DFT results

## rhombohedral AlFeLa2O6 (11-20) surface [R-3], film 11.1 angstroms in thickness
DFT (PBE) results
remark: not the ground state
net magnetic moment: 0.50 μB/atom

## rhombohedral Al4Ti (11-20) surface [R-3m], film 4.4 angstroms in thickness
DFT (PBEsol) results
density of states within about 0.2 eV of the Fermi level: 0.730 states/eV per atom

## tetragonal ordered Sn0.5Ge0.5Sb [I-42d], Bi_Sn, 25% Bi-doped
r2SCAN meta-GGA results
remark: doubtful: the k-mesh, or the interpolation on it, may be too coarse
density of states within about 0.4 eV of the Fermi level: 0.459 states/eV per atom

## rutile GeO2 (001) surface, film 11.6 angstroms in thickness
DFT (PBEsol) results
electron affinity: 6.25 eV

## hexagonal FeIn2MnO6 [P-6m2]
r2SCAN meta-GGA results
remark: not the ground state
density of states within about 0.4 eV of the Fermi level: 0.079 states/eV per atom
spin polarisation near the Fermi level: -31.65 %
largest spin moment on one atom: 3.817 μB

## 2H-CaGe2 (11-20) surface, film 8.0 angstroms in thickness
DFT (PBEsol) results
electron affinity: 3.81 eV

## monoclinic LuS6V [Pm], freestanding sheet, 1L
PBE+D3(BJ) results
density of states within about 0.2 eV of the Fermi level: 0.276 states/eV per atom

## rhombohedral As4B2Ga3Sb (11-20) surface [R3m], film 7.7 angstroms in thickness
AM05 results
ionization energy: 4.83 eV

## orthorhombic Cd3In [Immm]
DFT (PBEsol) results
lattice constant a: 2.909 Å
lattice constant b: 5.526 Å
lattice constant c: 11.09 Å
density: 8.423 g/cm³
mean distance to the nearest neighbour: 2.909 Å
shortest distance between two atoms: 2.909 Å

## rhombohedral Al4C3 [R-3m], Hg_Al (site 1 of 2), 1 out of 16
r2SCAN meta-GGA results
lattice constant a: 3.365 Å
lattice constant c: 25.37 Å
mean distance from the doped site to its 4 nearest neighbours: 2.256 Å
change in volume per atom: 3.642 %

## monoclinic NiP2Se6Sn [C2], freestanding sheet, 2-layer slab
HSE03 results
net magnetic moment: 0.20 μB/atom

## zinc-blende Si0.5Ge0.5, V_Si^×, supercell of 54 atoms
AM05 results
largest spin moment on one atom: 0.003 μB

## tetragonal GeSiW (100) surface [I4mm], film 9.8 angstroms in thickness
DFT (PBEsol) results
density of states within about 0.2 eV of the Fermi level: 0.554 states/eV per atom

## orthorhombic Al3AsP2 [Imm2], Ga_Al (next to 1 As and 3 P), 1 out of 15
HSE06@PBE results
calculated widest gap near the Fermi level: 2.111 eV
calculated gap between filled and empty levels: 2.111 eV

## orthorhombic ordered TiTa0.5Nb0.5O4 [Immm]
DFT (PBE) results
mean distance from Ta to its 6 nearest neighbours: 2.021 Å

## cubic GdN (001) surface [Fm-3m], film 19.7 angstroms in thickness
DFT (PBEsol) results
mean distance to the nearest neighbour: 2.400 Å
distance between the film's outermost nuclei: 17.13 Å
shortest distance between two atoms: 2.334 Å

## trigonal CaGaGeH (11-20) surface [P3m1], film 4.2 angstroms in thickness
revPBE results
remark: doubtful: it includes the strain energy of another functional's geometry
surface energy: 0.62 J/m2

## NbWS4 [Pm], sheet, 4 layers
r2SCAN meta-GGA results
work function: 6.13 eV

## orthorhombic ordered In0.75Al0.25Sb0.75P0.25 [Pmm2]
DFT (PBE) results
density of states within about 0.4 eV of the Fermi level: 0.045 states/eV per atom
energy of mixing from In3AlP4 and In3AlSb4 in the Pmm2 structure: 33.40 meV/atom

## orthorhombic CN4Si2 (100) surface [Aea2], film 11.1 angstroms in thickness
DFT (PBE) results
electron affinity: 2.83 eV

## monoclinic ordered In0.6Al0.4As0.2Sb0.8 [Cm], Pb_In (site 2 of 3), 1 out of 9
DFT (PBE) results
lattice constant a: 15.05 Å
lattice constant b: 4.522 Å
lattice constant c: 11.10 Å
mean distance from the doped site to its 4 nearest neighbours: 2.935 Å
change in volume per atom: 1.286 %

## VSeO4 [P21/c], neutral O vacancy (next to 1 Se and 2 V), 48-atom cell, from the pure elements
r2SCAN meta-GGA results
formation energy: 3.69 eV

## monoclinic Cr3S4 (001) surface [C2/m], film 10.4 angstroms in thickness
DFT (PBEsol) results
remark: not the ground state
surface energy: 1.54 J/m2

## cubic INa (110) surface [Fm-3m], film 6.8 angstroms in thickness
vdW-DF-cx results
ionization energy: 5.47 eV
observed: INa (Fm-3m): ionisation energy = 7.3 eV (photoemission threshold)

## trigonal Ir2RuSi6 [P-3m1], V_Ir^×, pure-element reservoirs, 36-atom supercell
DFT-LDA results
remark: doubtful: it includes the strain energy of another functional's geometry
formation energy: 2.70 eV

## CdZnO2 [P3m1], N substituting for O (site 2 of 8), 12.5% N
r2SCAN meta-GGA results
remark: doubtful: the moment doesn't fit the electron count, so bands are partly filled on this k-mesh
net spin moment of the cell: 0.751 μB
largest spin moment on one atom: 0.416 μB

## tetragonal GaNO4 (100) surface [I-4], film 9.1 angstroms in thickness
DFT (PBE) results
remark: doubtful: it includes the strain energy of another functional's geometry
surface energy: -0.40 J/m2

## BiSbSeTe2 [R3m], sheet, 2 layers
r2SCAN+rVV10 results
remark: doubtful
ionization energy: 5.13 eV

## WSSe [P-3m1], sheet, 2 layers
WC results
electron affinity: 4.32 eV

## monoclinic HfN3WZr [C2]
vdW-DF-cx results
volume: 11.2 Å³/atom

## trigonal SeTe2Zn3 [P3m1], V_Te^× (site 3 of 4), supercell of 36 atoms
DFT (PBEsol) results
calculated widest gap near the Fermi level: 0.559 eV
calculated gap between filled and empty levels: 0.559 eV

## monoclinic HfN3TiZr [C2]
DFT (PBEsol) results
lattice constant a: 5.432 Å
lattice constant b: 9.402 Å
lattice constant c: 3.137 Å